First-principles data

monoclinic Hf₂CN in No. 12 by r2SCAN → density of electronic states g(E) within roughly 0.2 eV on either side of the Fermi level 0.212 states/eV per atom
Y3NiAl3Ge2 in P-62m by PBEsol → density of electronic states g(E) within roughly 0.2 eV on either side of the Fermi level 0.499 states/eV per atom
cubic PtCu in No. 221 by mBEEF → density of electronic states g(E) within roughly 0.2 eV on either side of the Fermi level 1.195 states/eV per atom, ⟨v_F⟩ 3.045 10⁵ m/s
monoclinic ZrTa₂Mo₂C₅ in No. 12, +3% biaxial strain parallel to (100), zero out-of-plane strain by PBEsol → density of electronic states g(E) within roughly 0.2 eV on either side of the Fermi level 0.250 states/eV per atom, elastic strain energy 39.76 meV atom⁻¹, half-trace of the in-plane stress tensor (compression negative) 18.25 GPa
tetragonal Ag₅Li₃ in No. 123, at 3 GPa by PBEsol → density of electronic states g(E) within roughly 0.2 eV on either side of the Fermi level 0.330 states/eV per atom
cubic Au₂CuSn in No. 225, at 6 GPa by r2SCAN → density of electronic states g(E) within roughly 0.2 eV on either side of the Fermi level 0.258 states/eV per atom, ⟨v_F⟩ 10.02 10⁵ m/s
hexagonal TiSe₂ in No. 186, at 4 GPa by r2SCAN+D3(BJ) → density of electronic states g(E) within roughly 0.2 eV on either side of the Fermi level 0.289 states/eV per atom, enthalpy with the R3̄m phase taken as zero -63.64 meV atom⁻¹
hexagonal TiTe₂ in No. 194 by LDA → density of electronic states g(E) within roughly 0.2 eV on either side of the Fermi level 0.559 states/eV per atom
orthorhombic Ti₃Ga₄ in No. 71 by vdW-DF2 → density of electronic states g(E) within roughly 0.2 eV on either side of the Fermi level 0.550 states/eV per atom
Zr3Nb2C4 in C2/m, on the lattice of Ti3Nb2C4 by r2SCAN → density of electronic states g(E) within roughly 0.2 eV on either side of the Fermi level 0.285 states/eV per atom
V2InO6 in C2/m, +0.75% biaxial strain in the (001) plane by r2SCAN → density of electronic states g(E) within roughly 0.2 eV on either side of the Fermi level 0.258 states/eV per atom, spin polarisation in the vicinity of the Fermi level 100 %, largest on-site spin moment 0.548 Bohr magnetons, elastic strain energy 1.166 meV atom⁻¹, half-trace of the in-plane stress tensor (compression negative) 2.306 GPa
hexagonal Ti₃Co₂Au₃ in No. 189 by AM05 → density of electronic states g(E) within roughly 0.2 eV on either side of the Fermi level 0.765 states/eV per atom